Ba2Pt3AgSn4 (P-4m2), neutral Pt vacancy (5-fold site), 30-atom cell, from the pure elements by r2SCAN meta-GGA => formation energy 2.1 eV
monoclinic KHfO3 (C2/m) by rev-vdW-DF2 => computed widest gap near the Fermi level 3.599 eV, computed gap between filled and empty levels 3.599 eV
hexagonal Hf4AuSnN2 (P-6m2) by SevenNet-l3i5 (machine-learned potential) => shear modulus (Hill average) 52.22 GPa, Young's modulus (Hill average) 141.3 GPa, elastic constant C11 215.5 GPa, elastic constant C12 118.6 GPa, elastic constant C13 131.9 GPa, elastic constant C33 251.3 GPa
tetragonal BaPt2As2(100) surface (I4/mmm), 6.7-Å-thick slab by r2SCAN meta-GGA => computed band gap 0.0 eV
Zr2TaRh (P4/mmm) by BEEF-vdW => density of states within about 0.4 eV of the Fermi level 0.913 states/eV per atom
orthorhombic Co2CdSi (Cmmm) by DFT (PBEsol) (remark: doubtful: it relaxed to a cell whose proportions differ from the given one's by over 8%) => elastic constant C33 257.5 GPa, elastic constant C44 95.27 GPa, Poisson's ratio (Hill average) 0.288, longitudinal speed of sound in a polycrystal 5.829 km/s, transverse speed of sound in a polycrystal 3.182 km/s, elastic Debye temperature 458.7 K
tetragonal Pt4Pd5Ge4 (I4/m) by DFT (PBEsol) => lowest optical phonon at the zone centre (negative if imaginary) 58.98 cm⁻¹
Pd2Au8Ag (C2/m) by DFT (PBEsol) => volume 17 Å³/atom
tetragonal Sc5Al3(100) surface (I4/mmm), 6.5-Å-thick slab by HSE06 hybrid DFT (remark: doubtful: it includes the strain energy of another functional's geometry) => surface energy 1.3 J/m2
orthorhombic ordered SrMn2Si0.5Ge1.5 (Amm2) by DFT (PBEsol) (remark: doubtful: it relaxed to a cell whose proportions differ from the given one's by over 8%) => net magnetic moment 0.8 μB/atom
tetragonal SrRuAgP(100) surface (P4/nmm), 7.9-Å-thick slab by r2SCAN meta-GGA => density of states within about 0.2 eV of the Fermi level 0.586 states/eV per atom
tetragonal MnFe3N4 (I-42m), copper-on-manganese substitution, 1-in-4 replacement by r²SCAN+rVV10 => density of states within about 0.4 eV of the Fermi level 0.584 states/eV per atom
hexagonal TaRh3(0001) surface (P6_3/mmc), 13.3-Å-thick slab by HSE06 hybrid DFT => density of states within about 0.2 eV of the Fermi level 0.650 states/eV per atom
Cs2VF4 (I4/mmm), (100) surface, 8.5 Å film by HSE06 hybrid DFT (remark: not the ground state) => largest spin moment on one atom 2.436 μB
triclinic CrAu8Ag2(010) surface (P-1), 9.8-Å-thick slab by r2SCAN meta-GGA (remark: not the ground state) => surface energy 1.1 J/m2
rhombohedral Au5Sn (R32), molybdenum-on-tin substitution, 1-in-4 replacement by r2SCAN meta-GGA => substitution energy 1.7 eV